Calculated properties

Task: estimate the r2SCAN+rVV10 result for CdAs (P42/mnm) (gap: HSE06, wavelength: 589, thickness: 500).
Answer: calculated Kane energy parameter of the lowest vertical band-to-band transition 3.49 eV

Task: estimate the DFT-HSE06 result for NaMnF₄ (P2₁/c).
Answer: E_g^HSE06 3.86 eV

Q: What does DFT-PBEsol give for LaYNi₄ (F4̄3m)?
A: The net magnetic moment μ is 0.00 μ_B/atom.

Q: What does an optimally tuned hybrid (PBE-based) give for PbBrF (P4/nmm)?
A: The tuned percentage of short-range HF exchange is 35.5 % and the quadratic spread of the Wannier function used to tune the functional is 2.72 Å².

Q: What does DFT-r2SCAN give for TiP₂S₆ (R3)?
A: The high-frequency dielectric constant ε_∞ (r2SCAN) is 7.48.

Q: What does r2SCAN+rVV10 give for KBaP5 (Imm2)?
A: The net magnetic moment μ is 0.00 μ_B/atom.

Task: estimate the DFT-r2SCAN result for BaSi₂B₂O₈ (Pnma).
Answer: E_form -3.00 eV/atom

Q: What does DFT-r2SCAN give for Mg₇Pd (C2/m)?
A: The E_form is -0.16 eV/atom.

Task: estimate the DFT-PBE result for Hf₅Sn₂S₁₂ (C2/m).
Answer: average volume per atom 30.7 Å^3/atom

Task: estimate the r2SCAN+rVV10 result for LuSbO4 (C2/c).
Answer: E_form -2.63 eV/atom

Task: estimate the r2SCAN+rVV10 result for CsPdPtSe₃ (C2/m).
Answer: mass density 6.71 g cm⁻³, signed distance to the hull of all other phases (positive above) 1 meV atom⁻¹ and cohesion energy 3.99 eV/atom

Q: What does DFT-PBE give for Co₄GeSi₃ (R3)?
A: The net magnetic moment μ is 0.00 μ_B/atom.

Task: estimate the an optimally tuned hybrid (PBE-based, with a spin-orbit correction) result for LiTlBaMgF₆ (F4̄3m).
Answer: calculated energy difference ΔE_g between the smallest direct and fundamental band gaps using the optimally tuned (OT) hybrid 0.22 eV

Task: estimate the DFT-r2SCAN result for V₂Re₃Ru₂Al₃ (R3̄m) (spin polarization neglected).
Answer: K_0 256 GPa

Q: What does DFT-r2SCAN give for Fe8CH (Immm)?
A: The E_form is 0.06 eV/atom.

Task: estimate the r2SCAN+rVV10 result for NaSrO(OH) (P4/nmm).
Answer: mass density 3.45 g cm⁻³, signed distance to the hull of all other phases (positive above) 110 meV atom⁻¹ and cohesion energy 4.21 eV/atom